Computed values

Within LDA, L12 TaRh3 (space group Pm-3m) (-1.2% uniaxial strain along [001]) is found to have a lowest zone-center optical phonon frequency (negative if imaginary) of 133.6 cm⁻¹.
Within r²SCAN, RuBiSe (space group P2_1/c) is found to have an average of the 4 shortest interatomic distances from the Bi site of 2.776 Å.
Within LAK, HfPdAgAl (space group F-43m) is found to have an average volume per atom of 17.6 Å³ per atom.
Ag2SnGeBr6 (space group R3) (-4.5% uniaxial strain along [0001]) was studied in r²SCAN, where its average volume per atom equals 31.8 Å³ per atom.